Computed values

Formula; Symmetry; System; Theory; Remark; Effective mass of electrons [m₀]
Sn4HfSe10; P-3m1, no. 164; +1% equibiaxial strain in (0001); r²SCAN+D3(BJ); -; 0.47
Ca3SeO6; R-3, no. 148; -; r2SCAN meta-GGA; -; 0.69
GeTeF6; R-3, no. 148; under 10 GPa pressure; mTASK; -; 0.87
In2Sc3YN6; Amm2, no. 38; -3.6% biaxial strain in (001), no Poisson relaxation; AM05; doubtful; 0.33
AlBi2S4Cl; C2/m, no. 12; -; r2SCAN meta-GGA; -; 0.43
orthorhombic HgO; -; -2.4% biaxial strain in (010), no Poisson relaxation; HSE06+D3; -; 0.99
BaSbO3; C2/m, no. 12; -; DFT (PBEsol); doubtful; 0.27
C4H5N3O5; P-1; -3.6% biaxial strain in the (001) plane; r²SCAN+D4; doubtful; 5.35
M'-type TaYO4; -; -; AM05; -; 1.68
hemusite (MoSnCu6S8); -; under 8 GPa pressure; DFT (PBEsol); -; 0.19
C10H12As2O8S2; P-1, no. 2; -; AK13; doubtful; 2.86
HgB2C8N8; P-3m1, no. 164; under 1.5 GPa pressure; rev-vdW-DF2; -; 1.23